| compound | functional | remark | hole barrier [eV] |
|---|---|---|---|
| crystalline Re3Mo gate on a-Al2O3, interfacial oxygen 7 nm⁻² | r²SCAN with HSE06 band edges | a learned potential made the glass; doubtful | 3.341 |